Calculated properties

Task: estimate the HSE06@PBE result for a nanosheet of ZrNI (zirconium nitride iodide).
Answer: calculated VBM–CBM gap 1.71 eV

Q: What does DFT (PBEsol) give for MnNi2Co in P3m1?
A: The formation enthalpy is 0.01 eV per atom.